## O_i at the asymmetric Σ27 GB of fcc Cu, (1 -4 1)/(-11 -4 5), θ = 35.4°, MLFF-screened site, rank 3 out of 91 counting from the most stable, areal solute concentration 1.23 atoms/nm²
r2SCAN results
shortest O-Cu distance: 1.96 Å
Bader charge of the O solute: -1.13 e
Voronoi volume of the O solute: 9.8 Å³